Q: What does r2SCAN give for Y3Mg3RhIrCu in P-6?
A: The electric field gradient Vzz at Rh is 5.95 ×10²¹ V/m², the EFG asymmetry (Rh) is 0.00, the electric field gradient Vzz at Cu is 1.44 ×10²¹ V/m², the EFG asymmetry (Cu) is 0.00, the Cu quadrupolar coupling magnitude is 7.66 MHz and the position of the highest-frequency peak in the copper NQR spectrum is 3.83 MHz.

Q: What does r2SCAN give for Mg4MnNb3N8 in R-3m?
A: The g(EF) is 0.35 per eV per atom.

Task: estimate the r2SCAN result for monoclinic Ba2AlAmO5 in P2_1.
Answer: 5f orbital population per Am atom (occupied states) 6.3, centre of gravity of the occupied Am 5f states with respect to the top of the valence band -0.74 eV, 2p orbital population per O atom (occupied states) 5.1 and centre of gravity of the occupied O 2p states with respect to the top of the valence band -4.02 eV

Q: What does r2SCAN+U give for BaMn2FeSi2O9 in C2?
A: The E_VBM − E_VBM(opposite spin) is 0.88 eV and the energy separation between the spin-up and spin-down conduction band minima is 2.29 eV.